Calculated properties

At the DD-PBE0 on HSE06 geometries level, Zn on In's site in bixbyite In2O3 (Ia-3) (charge 0, spin 1/2, on the In site with 6 O at a mean 2.19 Å, about C2 symmetry, nucleus: In with 6 O at 2.17 to 2.22 Å, 2.22 Å from the atom with the most spin, mean of 2 alike) (remark: a lower, rearranged state exists) shows a quadrupolar coupling constant CQ of ¹¹⁵In of 153 MHz and a site spin magnetisation (Voronoi-cell integration) of -0.004 electrons. At the PBEsol on HSE06 geometries level, a gallium vacancy in monoclinic InGaZnO4 (P2/m) (Ga and Zn ordered in rows, charge 0, spin 1/2, about C1 symmetry, nucleus: In with 6 O at 2.12 to 2.34 Å, 2.34 Å from the atom with the most spin) (remark: the state is in doubt) shows a quadrupolar coupling constant CQ of ¹¹⁵In of 196 MHz and a site spin magnetisation (Voronoi-cell integration) of 0.011 electrons.